crystal, space group, system, method, remark, result, experimental value
Ba3Cu6SiGe2, C2/m, "C2/m chemical order, 67% hetero-pairs", hybrid DFT (HSE06), -, electronic density of states near the Fermi level (within about 0.4 eV) 0.325 states/eV per atom, -
Pt4Ag3Sn, I4/mmm, -, DFT (r2SCAN), -, crystal density 15.42 g cm⁻³; mean nearest-neighbour distance 2.807 Å; cell parameter a 4.138 Å; unit-cell parameter c 15.38 Å; average Ag-site bond length (12 nearest neighbors) 2.865 Å, -
NaCl-type ytterbium arsenide, -, -, DFT (PBEsol), doubtful, mean nearest-neighbour distance 2.821 Å; cell parameter a 5.642 Å; average Yb-site bond length (6 nearest neighbors) 2.821 Å, a = 5.698 Å (NaCl type)
C15H10O2, P-1, at 1.5 gigapascals, rVV10, -, directional harmonic mean hole mass ⟨1/m_h*⟩⁻¹ 1.768 m₀, -